Computed values

crystal & case & method & remark & result \\
\hline
4H-CSi & Ti$_{\mathrm{Si}}$–O$_{\mathrm{i}}$ complex, 4H polytype, charge -1, spin 1/2, on the quasi-cubic site of Si, about Cs symmetry, nucleus: C with 4 Si at 1.86 to 1.92 Å, 4.7 Å from the atom with the most spin & DD-PBE0 on HSE06 geometries & this charge is never the stable one; sensitive to the k-mesh & isotropic ¹³C hyperfine coupling constant 24.9 MHz; dipolar part of the ¹³C hyperfine interaction, (A∥ − A$_{iso}$)/2 0.93 MHz; Voronoi spin population of the atom 0.011 electrons \\
diamond (C) & Au$_{\mathrm{C}}$ center, charge 0, spin 3/2, about Td symmetry, nucleus: C with 4 C at 1.52 to 1.55 Å, 3.94 Å from the atom with the most spin, mean of 12 alike & HSE & - & isotropic ¹³C hyperfine coupling constant 11.7 MHz; dipolar part of the ¹³C hyperfine interaction, (A∥ − A$_{iso}$)/2 1.40 MHz; Voronoi spin population of the atom 0.032 electrons; spin-up minus spin-down s occupation in the atom's PAW sphere 0.005 electrons; p-orbital spin population in the atom's PAW sphere 0.019 electrons \\